First-principles data

| crystal | case | method | remark | reacting Hf-N distance at the transition state [Å] | reacting Hf-W distance at the transition state [Å] | reacting N-W distance at the transition state [Å] |
|---|---|---|---|---|---|---|
| clean (110) surface of tungsten | reaction HfCp(NMe2)3 → Hf(C5H5)(NMe2)2* + NMe2* (HfCp(NMe2)3 = (cyclopentadienyl)tris(dimethylamido)hafnium) at a full inhibitor layer of (dimethylamino)dimethyl(octyl)silane (bound by SiMe2(nOct)(NMe2) → SiC11H26N* + CH3*; 1.3 per nm²), in-plane cell area 1.48 nm² | r2SCAN+rVV10 | an unconfirmed saddle; the inhibitors move aside, over an unknown barrier | 3.12 | 5.03 | 2.10 |